Crystal	System	Theory	Remark	WF [eV]
C	2D sheet, parallel-stacked bilayer with C in the hollow position	r2SCAN+rVV10	-	4.33
Pt2SeTe	2D sheet, bilayer, parallel stacking, Se over Te	LDA	doubtful	4.78
NbS2	2D sheet	LDA	-	6.30
VTeSe	2D sheet, 2L, θ = 180°, Se atop V	vdW-DF	doubtful	4.81
TaS2	2D sheet, two monolayers in the same orientation, sulfur above sulfur	PBE+rVV10L	-	5.96
HfSTe	2D sheet	PBE+D3(BJ)	-	4.73
Pt2STe	sheet	RPBE	doubtful	4.39
PtTe	2D sheet, 2L, θ = 180°, Te atop Pt	LDA	-	4.73
NbSSe	sheet, two layers, parallel, Se over S	LDA	doubtful	6.09
FeBr2	sheet	rev-vdW-DF2	-	5.41
VS2	2D sheet, 180°-twisted bilayer with S in the hollow position	PBE+D3(BJ)	-	5.97
NbSe2	2D sheet, 180°-twisted bilayer, Se-on-Se stacking	PBE+D3(BJ)	-	5.55